Formula	Symmetry	Theory	Result
NbBi₂	I4/mcm	r2SCAN+rVV10	plasma frequency 3.66 eV; rms Fermi velocity 4.38 ×10⁵ m/s; resistivity times mean free path 17.5 ×10⁻¹⁶ Ω m²; lowest plasma frequency 2.98 eV; highest plasma frequency 4.74 eV; resistivity times mean free path along best axis 11.1 ×10⁻¹⁶ Ω m²
Ba₂Au₃P	Pmm2	r2SCAN	plasma frequency 3.43 eV; rms Fermi velocity 5.80 ×10⁵ m/s; resistivity times mean free path 26.6 ×10⁻¹⁶ Ω m²; lowest plasma frequency 2.19 eV; highest plasma frequency 4.39 eV; resistivity times mean free path along best axis 19.4 ×10⁻¹⁶ Ω m²
YFe2Co2	I4/mmm	r2SCAN	plasma frequency 4.27 eV; rms Fermi velocity 4.30 ×10⁵ m/s; resistivity times mean free path 13.7 ×10⁻¹⁶ Ω m²; lowest plasma frequency 4.16 eV; highest plasma frequency 4.48 eV; resistivity times mean free path along best axis 12.6 ×10⁻¹⁶ Ω m²
Hf₆AlN	R3̄	r2SCAN	plasma frequency 2.77 eV; rms Fermi velocity 2.69 ×10⁵ m/s; resistivity times mean free path 18.2 ×10⁻¹⁶ Ω m²; lowest plasma frequency 2.52 eV; highest plasma frequency 3.21 eV; resistivity times mean free path along best axis 12.8 ×10⁻¹⁶ Ω m²
CH₃NH₃InI₃	Pm	r2SCAN+rVV10	plasma frequency 2.80 eV; rms Fermi velocity 8.14 ×10⁵ m/s; resistivity times mean free path 52.7 ×10⁻¹⁶ Ω m²; lowest plasma frequency 2.09 eV; highest plasma frequency 3.12 eV; resistivity times mean free path along best axis 42.5 ×10⁻¹⁶ Ω m²
Sr2PtGa	P21/m	r2SCAN	plasma frequency 3.23 eV; rms Fermi velocity 4.84 ×10⁵ m/s; resistivity times mean free path 25.8 ×10⁻¹⁶ Ω m²; lowest plasma frequency 1.76 eV; highest plasma frequency 4.70 eV; resistivity times mean free path along best axis 13.5 ×10⁻¹⁶ Ω m²
G-phase Ti₆Co₁₆Si₇	-	r2SCAN	plasma frequency 1.79 eV; rms Fermi velocity 1.69 ×10⁵ m/s; resistivity times mean free path 27.7 ×10⁻¹⁶ Ω m²
Lu₅Ge₃O	P6₃/mcm	r2SCAN	plasma frequency 1.96 eV; rms Fermi velocity 3.21 ×10⁵ m/s; resistivity times mean free path 43.2 ×10⁻¹⁶ Ω m²; lowest plasma frequency 1.81 eV; highest plasma frequency 2.24 eV; resistivity times mean free path along best axis 30.0 ×10⁻¹⁶ Ω m²
CaMg2Pt2	I4/mmm	r2SCAN	plasma frequency 5.43 eV; rms Fermi velocity 8.40 ×10⁵ m/s; resistivity times mean free path 14.6 ×10⁻¹⁶ Ω m²; lowest plasma frequency 4.44 eV; highest plasma frequency 6.99 eV; resistivity times mean free path along best axis 9.06 ×10⁻¹⁶ Ω m²
Cu₃Ag	C2/m	r2SCAN	plasma frequency 8.38 eV; rms Fermi velocity 11.2 ×10⁵ m/s; resistivity times mean free path 7.96 ×10⁻¹⁶ Ω m²; lowest plasma frequency 8.15 eV; highest plasma frequency 8.52 eV; resistivity times mean free path along best axis 7.49 ×10⁻¹⁶ Ω m²
La₅AsSe₄	I4/mmm	r2SCAN+rVV10	plasma frequency 4.46 eV; rms Fermi velocity 6.55 ×10⁵ m/s; resistivity times mean free path 17.0 ×10⁻¹⁶ Ω m²; lowest plasma frequency 4.09 eV; highest plasma frequency 4.63 eV; resistivity times mean free path along best axis 15.5 ×10⁻¹⁶ Ω m²
Au₄GeBi₅	C2/m	r2SCAN+rVV10	plasma frequency 5.43 eV; rms Fermi velocity 8.14 ×10⁵ m/s; resistivity times mean free path 14.4 ×10⁻¹⁶ Ω m²; lowest plasma frequency 4.53 eV; highest plasma frequency 6.12 eV; resistivity times mean free path along best axis 11.6 ×10⁻¹⁶ Ω m²
Zr₂Bi	I4/mmm	r2SCAN	plasma frequency 3.61 eV; rms Fermi velocity 4.42 ×10⁵ m/s; resistivity times mean free path 17.8 ×10⁻¹⁶ Ω m²; lowest plasma frequency 2.44 eV; highest plasma frequency 4.06 eV; resistivity times mean free path along best axis 14.6 ×10⁻¹⁶ Ω m²
Ca3PdGa3Si2	P-62m	r2SCAN	plasma frequency 3.46 eV; rms Fermi velocity 5.62 ×10⁵ m/s; resistivity times mean free path 25.5 ×10⁻¹⁶ Ω m²; lowest plasma frequency 2.87 eV; highest plasma frequency 3.72 eV; resistivity times mean free path along best axis 23.3 ×10⁻¹⁶ Ω m²
Ca₂Au₇Zn	P4̄m2	r2SCAN	plasma frequency 4.84 eV; rms Fermi velocity 6.97 ×10⁵ m/s; resistivity times mean free path 15.9 ×10⁻¹⁶ Ω m²; lowest plasma frequency 4.59 eV; highest plasma frequency 5.31 eV; resistivity times mean free path along best axis 13.1 ×10⁻¹⁶ Ω m²
Mg₃Ni₂Ga₂	Pbcm	r2SCAN	plasma frequency 3.25 eV; rms Fermi velocity 4.33 ×10⁵ m/s; resistivity times mean free path 22.0 ×10⁻¹⁶ Ω m²; lowest plasma frequency 2.56 eV; highest plasma frequency 3.83 eV; resistivity times mean free path along best axis 17.0 ×10⁻¹⁶ Ω m²
MgPdAuIn	F4̄3m	r2SCAN	plasma frequency 8.07 eV; rms Fermi velocity 12.5 ×10⁵ m/s; resistivity times mean free path 9.47 ×10⁻¹⁶ Ω m²
Nb₂Ga₃	Fdd2	r2SCAN	plasma frequency 3.54 eV; rms Fermi velocity 4.09 ×10⁵ m/s; resistivity times mean free path 16.5 ×10⁻¹⁶ Ω m²; lowest plasma frequency 3.43 eV; highest plasma frequency 3.72 eV; resistivity times mean free path along best axis 15.2 ×10⁻¹⁶ Ω m²
Sc₃Pt₂CuIn₃	P6̄2m	r2SCAN	plasma frequency 3.85 eV; rms Fermi velocity 5.26 ×10⁵ m/s; resistivity times mean free path 18.9 ×10⁻¹⁶ Ω m²; lowest plasma frequency 2.53 eV; highest plasma frequency 5.64 eV; resistivity times mean free path along best axis 10.0 ×10⁻¹⁶ Ω m²
MgSi	Pnma	r2SCAN	plasma frequency 3.20 eV; rms Fermi velocity 5.29 ×10⁵ m/s; resistivity times mean free path 27.3 ×10⁻¹⁶ Ω m²; lowest plasma frequency 2.48 eV; highest plasma frequency 3.70 eV; resistivity times mean free path along best axis 22.8 ×10⁻¹⁶ Ω m²
Y₈GaAs₃Se₄	R3̄m	r2SCAN	plasma frequency 3.43 eV; rms Fermi velocity 6.72 ×10⁵ m/s; resistivity times mean free path 28.1 ×10⁻¹⁶ Ω m²; lowest plasma frequency 3.36 eV; highest plasma frequency 3.47 eV; resistivity times mean free path along best axis 27.6 ×10⁻¹⁶ Ω m²
HfZr2Ge2	P4/mbm	r2SCAN	plasma frequency 3.19 eV; rms Fermi velocity 3.19 ×10⁵ m/s; resistivity times mean free path 16.0 ×10⁻¹⁶ Ω m²; lowest plasma frequency 2.99 eV; highest plasma frequency 3.56 eV; resistivity times mean free path along best axis 12.8 ×10⁻¹⁶ Ω m²
LaYNi₄	F4̄3m	r2SCAN	plasma frequency 2.93 eV; rms Fermi velocity 3.56 ×10⁵ m/s; resistivity times mean free path 21.4 ×10⁻¹⁶ Ω m²
HfPtSi	Pnma	r2SCAN	plasma frequency 1.08 eV; rms Fermi velocity 3.53 ×10⁵ m/s; resistivity times mean free path 158 ×10⁻¹⁶ Ω m²; lowest plasma frequency 0.94 eV; highest plasma frequency 1.31 eV; resistivity times mean free path along best axis 112 ×10⁻¹⁶ Ω m²